Calculated properties

Compound, Symmetry, Theory, Result
As2Cs3, "C2/c, #15", HSE06, maximum absolute local magnetic moment on As (atomic-sphere integration) 0.15 μB
As2FeO8Sc, "I-4m2, #119", HSE06, maximum absolute local magnetic moment on Fe (atomic-sphere integration) 4.16 μB
C4Mn3O12Rb, "R32, #155", HSE06, maximum absolute local magnetic moment on Mn (atomic-sphere integration) 4.03 μB
Tl2Mn2Cl7, C2/m, HSE06, maximum absolute local magnetic moment on Mn (atomic-sphere integration) 4.09 μB
Ca2O6TiW, "P-1, #2", HSE06, maximum absolute local magnetic moment on W (atomic-sphere integration) 0.77 μB
BiCl6CrCs, "C2, #5", HSE06, maximum absolute local magnetic moment on Cr (atomic-sphere integration) 3.46 μB
CsAg2CeBr6, R3, HSE06, maximum absolute local magnetic moment on Ce (atomic-sphere integration) 0.99 μB
CaCuP2O7, P-1, HSE06, maximum absolute local magnetic moment on Cu (atomic-sphere integration) 0.79 μB